First-principles data

- InGe (space group #221): SCAN cell volume per atom 21.9 Å³ per atom
- MnCoPt3Ni3 (space group #115): PET-OMat-S (machine-learned potential) lowest zone-center optical phonon frequency (negative if imaginary) 86.74 cm⁻¹